{"formula": "MgSn3PbSe5", "sg": "No. 8", "case": "-0.5% strain applied along the [001] axis", "xc": "PET-MAD-S 1.6 (machine-learned potential)", "average volume per atom [Å3/atom]": 26.7}
{"formula": "SiHBr3", "sg": "No. 173", "xc": "rVV10", "directionally averaged hole effective mass (harmonic mean) [mₑ]": 2.097}
{"formula": "Cu4RuAl5", "sg": "No. 123", "xc": "PET-OMat-S (machine-learned potential)", "K0 [GPa]": 132}
{"formula": "CO2", "sg": "Pbcn", "case": "at 4.5 GPa", "xc": "HSE06+BSE", "ground-state direct-exciton binding energy [eV]": 3.912, "n at 589 nm including e–h interaction": 1.617, "experiment": "CO2 (solid, Pa-3) at ambient pressure: refractive index = 1.41 (at 589 nm)"}
{"formula": "C24H12B2N4S4", "sg": "No. 2", "xc": "r²SCAN+D3(BJ)", "remark": "without LO-TO splitting", "highest phonon wavenumber at q = 0 (without LO–TO splitting) [cm-1]": 3212}
{"formula": "Zr5TaRu8Ga2", "sg": "No. 10", "xc": "HSE06", "computed band gap [eV]": 0.00}
{"formula": "Co5NiO8", "sg": "No. 216", "xc": "MS0", "N(E) within ~0.4 eV of EF [states/eV per atom]": 0.693, "spin polarization P close to the Fermi level [%]": -14.69, "largest on-site spin moment [μ_B]": 2.929}
{"formula": "Co3Ni", "sg": "No. 194", "xc": "PBEsol+SOC", "computed band gap [eV]": 0.00}